DFT-HSE06 predicts that a nitrogen–silicon defect pair (N_O–Si_Hf) in ordered Hf0.5Zr0.5O2 in Pc (polar orthorhombic phase, Hf and Zr in alternate (001) planes, charge 0, spin 1/2, on the O site with 2 Hf and 1 Zr at a mean 2.11 Å, about C1 symmetry, nucleus: Si with 4 O at 1.68 to 1.98 Å and 1 N at 1.83 Å, part of the defect, 1.83 Å from the atom with the most spin) (remark: this charge is never the stable one; the isotropic part lacks core polarization) has a principal ²⁹Si hyperfine value (smallest in size) of 39.5 MHz, a principal ²⁹Si hyperfine value (middle in size) of 41.0 MHz and a principal ²⁹Si hyperfine value (largest in size) of 42.8 MHz.